Calculated properties

Fr<sub>3</sub>BiO<sub>4</sub> (P-1) was studied in r²SCAN+rVV10, where its zz component of the Bi electric-field-gradient tensor in its principal axis system equals -14.2 ×10²¹ V/m², its EFG asymmetry parameter η at the Bi site equals 0.85, its modulus of the bismuth nuclear quadrupole coupling e²Qq/h equals 145 MHz and its highest-frequency Bi NQR line equals 22.6 MHz.